Calculated properties

chromium arsenide, thin film exposing the (010) face, ~7 Å thick, outermost As replaced by Sb by DFT (PBE) -> average DOS within approximately ±0.2 eV of the Fermi level 0.676 states/eV per atom, spin polarization around the Fermi energy 34.27 %, maximum local spin moment 2.885 Bohr magnetons